First-principles data

We ran DFT (r2SCAN) on AlGa₃P₃Sb [#6] (remark: without LO-TO splitting) and found that its ω_max(Γ) is 405 1/cm.
When SrGeTe2 [R-3m] is calculated with DFT (r2SCAN), the E_form is -0.92 eV per atom.
We ran DFT (PBEsol) on BaGe₂YZn₂ [#164] (at the lattice parameters of BaCaZn₂Ge₂) (remark: doubtful) and found that its bare c-axis plasma frequency ωp,c is 1.743 eV and its product of resistivity and electron mean free path along the c direction is 55.44 10⁻¹⁶ Ω m².
When Fr2LaInI6 [Fm-3m] is calculated with SOGGA11, the E_form is -1.28 eV per atom.
We ran DFT (r2SCAN) on LaRhSi [#129] (remark: doubtful: it relaxed to a cell whose proportions differ from the given one's by over 8%) and found that its average DOS within approximately ±0.2 eV of the Fermi level is 0.239 states/eV per atom, its G_Hill is 36.37 GPa, its VRH-averaged elastic modulus E is 87.61 GPa, its elastic stiffness constant C11 is 162.3 GPa, its elastic stiffness constant C12 is 61.62 GPa and its elastic stiffness constant C13 is 37.45 GPa.
We ran SevenNet-0 (machine-learned potential) on N₂SbSc₄Te [#187] and found that its G_Hill is 47.53 GPa, its VRH-averaged elastic modulus E is 124.2 GPa, its elastic stiffness constant C11 is 171.1 GPa, its elastic stiffness constant C12 is 87.14 GPa, its elastic stiffness constant C13 is 71.00 GPa and its elastic stiffness constant C33 is 166.8 GPa.
We ran mBEEF on Al₅AsBi₂P₂ [#119] and found that its theoretical band gap is 0.82 eV.
We ran PET-OMat-S (machine-learned potential) on CoGaPdTi [#119] (at p = 4 GPa) and found that its lowest ω_opt(Γ) (< 0 if imaginary) is 135.4 1/cm.